formula	space group	functional	remark	formation energy [eV/atom]
TiRh2Al5	Cm	TM	doubtful: it includes the strain energy of another functional's geometry	-0.5
As2In4NP	P3m1	DFT (r2SCAN)	-	-0.2
CN3Nb2Zr2	R-3m	DFT (r2SCAN)	-	-1.4
ordered Zr0.5Ti0.5S2	C2/m	DFT (PBEsol)	-	-1.3